DFT results

Crystal & Space group & Theory & Remark & Result \\
\hline
Fr2LiPmI6 & Fm-3m & HSE06 & 4f levels left out & calculated smallest valence-to-conduction band separation at the same k-point 3.91 eV; calculated E_gap with SO coupling 3.67 eV; calculated SOC-corrected minimum direct gap 3.67 eV \\
Ta2NbMn & P4/mmm & r²SCAN & - & unscreened Drude plasma energy 6.42 eV; lowest principal unscreened plasma frequency 5.18 eV; lowest plasmon energy 21.98 eV; solar absorptivity of the opaque material 37 %; luminous transmittance of a 10 nm thick film 18 %; spectral width of the indefinite-permittivity range 0.00 eV \\
Rb2NpI2Cl4 & I4/mmm & r2SCAN+U & - & mean atomic volume 37.5 A^3/atom \\
La2AgZn & P4/mmm & r²SCAN & - & stiffness coefficient c11 74.0 GPa; stiffness coefficient c12 42.4 GPa; stiffness coefficient c13 41.7 GPa; stiffness coefficient c33 57.1 GPa; stiffness coefficient c44 28.7 GPa; stiffness coefficient c66 30.2 GPa \\
Fr5PaO5 & C2/m & r2SCAN+rVV10 & - & shortest Pa–O distance 2.10 Å; shortest Fr–O distance 2.88 Å \\
ScPd2Si2 & I4/mmm & r²SCAN & - & mean atomic volume 16.0 A^3/atom \\
RaAg2O4 & I41/a & r²SCAN & - & mean atomic volume 15.8 A^3/atom \\
C11H10CrO3 & P2_1/m & r2SCAN+rVV10 & - & EFG tensor eigenvalue Vzz for Cr 3.67 ×10²¹ V/m²; EFG asymmetry parameter η at the Cr site 0.10; magnitude of e²qQ/h at the Cr site 13.3 MHz; position of the highest-frequency peak in the chromium NQR spectrum 6.66 MHz \\